Calculated properties

Crystal  System  Functional  Remark  Transition level above valence band of β-Ga2O3 (+1/0) [eV]  Transition level above valence band of β-Ga2O3 (+1/-1) [eV]
interstitial H near the interface of amorphous Al2O3 on β-Ga2O3(-201)  5.3 Å into the amorphous Al2O3 from interface 1, bonded to 1 O at charge +1, bonded to 2 Al at charge -1  DFT (r2SCAN)  one site in one model; one charge is only metastable; the same calculation in HSE06 missed its lab check  5.51  3.59